Calculated properties

When the recoil ejection of F from the surface of (100) face of silicon, 2×1 reconstructed and covered with one chlorine per dimer atom, after 5.1 chlorine atoms per square nanometer are swapped for fluorine (T = 0 K, cell area A = 1.18 nm², E_recoil = 6.879 eV, outward and ⊥ surface, F bound to 1 surface Si, height −0.42 Å relative to the topmost atom, single trajectory) is calculated with r²SCAN molecular dynamics, the vertical rise Δz of F at 6.75 fs is 0.53 Å, the vertical rise Δz of F at 14.92 fs is 1.06 Å, the vertical rise Δz of F at 25.41 fs is 1.58 Å, the vertical rise Δz of F at 36.51 fs is 2.02 Å and the vertical rise Δz of F at 52.93 fs is 2.53 Å.

We ran r²SCAN molecular dynamics on the recoil ejection of F from the surface of initially adsorbate-free TiN(100) slab with F added at an areal density of 5.6 nm⁻² (individual trajectory of fluorine recoiling perpendicularly outward from the very top of the slab, initial kinetic energy 6.625 eV, 1 F–Ti bond to the surface, 0 K, 0.71 nm² cell) (remark: the fragment may still share charge with the slab where its flight was stopped) and found that its vertical rise Δz of F at 6.85 fs is 0.53 Å, its vertical rise Δz of F at 14.96 fs is 1.07 Å, its vertical rise Δz of F at 23.1 fs is 1.51 Å, its vertical rise Δz of F at 34.72 fs is 2.04 Å and its vertical rise Δz of F at 47.89 fs is 2.58 Å.